Q: What does r²SCAN give for the (11-23) surface plane of Co2Si3 in P6_3/mmc, no. 194 (no spin)?
A: The work function is 4.58 eV.

Q: What does Boltzmann equation in r2SCAN+rVV10 give for Mg2HgTe3 in Imm2, no. 44 (temperature: 300, grain: 20)?
A: The mean lattice thermal conductivity at 300 K by the Boltzmann equation in r2SCAN is 1.66 W/(m K), the lattice thermal conductivity in its worst direction at 300 K by the Boltzmann equation in r2SCAN is 1.40 W/(m K), the ratio of the best direction's lattice thermal conductivity to the worst's at 300 K by the Boltzmann equation in r2SCAN is 1.45, the mean width of the phonons, as a share of their frequency, at 300 K by the Boltzmann equation in r2SCAN is 3.01 %, the share of the lattice thermal conductivity that is tunnelling between modes at 300 K by the Boltzmann equation in r2SCAN is 4.26 % and the mean lattice thermal conductivity in r2SCAN with dispersion forces at 300 K in grains of 20 nm is 0.626 W/(m K).